Crystal  Symmetry  Case  Functional  Remark  Result
TaRhO4  I41md, tetragonal  -  DD-r²SCANH with spin-orbit coupling  -  calculated band gap 2.61 eV
ordered Sn0.5Ge0.5O2  I41md, tetragonal  -  HSE06  -  atomic volume 10.7 Å³/atom
BiTaO4  Pnna  -  HSE06+D3  -  net spin moment 0.00 μB/atom
beta-WB  -  (111) surface  RPBE  -  ΔE_O (RPBE) -0.60 eV; ΔE_C (RPBE) 1.97 eV; RPBE adsorption energy of C relative to that of O 2.57 eV
Ba7Sr8VO32  P1, triclinic  -  r²SCAN0  -  formation energy -2.05 eV/atom
Ge2BAs  I-42d, tetragonal  -  r2SCAN  -  atomic volume 17.9 Å³/atom
Bi2ZrO5  Pnma  V on Zr's site  r²SCAN, against HSE06's band edges  -  donor ionization energy ΔED from the conduction band edge 1.68 eV; acceptor charge transition level referenced to the VBM 1.33 eV; deepest defect level measured from the nearest band edge 1.08 eV
Al3IrZr2  R-3m, rhombohedral  -  r2SCAN  -  bulk modulus 155 GPa
Fe7W6 mu phase  -  (20-25) surface  r2SCAN  -  WF 4.54 eV
Rh2PdTe6  C2/m, monoclinic  -  r2SCAN  -  formation energy -0.40 eV/atom
OsMgO4  P21/c, monoclinic  (11-1) surface  r2SCAN  -  γ_surf 0.76 J m-2
IrFeZr  Imma, orthorhombic  (100) surface  r2SCAN  -  γ_surf 2.41 J m-2
CrO2  Pnma, orthorhombic  (001) surface  r2SCAN  -  WF 6.42 eV
Rh2NiTi  P4/mmm, tetragonal  -  r2SCAN  the magnetic order is undecided  net spin moment 0.00 μB/atom
RuZr3Si3  Pnma, orthorhombic  -  r2SCAN  -  formation energy -0.97 eV/atom
La4Sb3S  R-3m, rhombohedral  -  r2SCAN  -  net spin moment 0.00 μB/atom
SrCd2P2  P-3m1  -  a search for surface states (r²SCAN+rVV10)  may differ on a face or cut of like energy  calculated extent of unoccupied surface states into the band gap 0.00 eV; calculated extension of filled surface states into the gap from the valence band edge 0.00 eV; calculated combined extension of occupied and unoccupied surface states into the gap 0.00 eV
TaAs  I41md, tetragonal  (103) surface  r2SCAN  on the As side of (103), nearest to Ta  kinetic barrier to dissociation of surface-bound H2 with the r2SCAN meta-GGA 0.22 eV; kinetic barrier to dissociative adsorption of H2 gas with the r2SCAN meta-GGA 0.14 eV; r2SCAN final-state (FS) energy of H2 split into neighbouring adsorbates -0.51 eV; transition-state (TS) energy for H2 splitting at the r2SCAN level 0.14 eV
sulvanite-type VCu3Te4  -  (211) surface  r²SCAN+rVV10  may be polar  γ_surf 0.72 J m-2
PbY16Zn7S32  P-43m  -  r²SCANh  -  formation energy -1.98 eV/atom
AlBaH5  Pna21, orthorhombic  -  evGW0 from r²SCAN  -  minimum vertical QP gap in eigenvalue-only self-consistent GW with fixed W (evGW0) 5.16 eV
Ta6O  C2/m, monoclinic  -  r2SCAN  -  G 85 GPa; Young's modulus (Y) 227 GPa
MgZrB2O6  R-3, rhombohedral  (01-12) surface, slab: large  the study of adsorption in HSE06 (starting from r²SCAN's structures)  -  E_ads of OH (HSE06) 2.26 eV
PdHoAs  Pnma, orthorhombic  -  r2SCAN  4f moments left out  net spin moment 0.00 μB/atom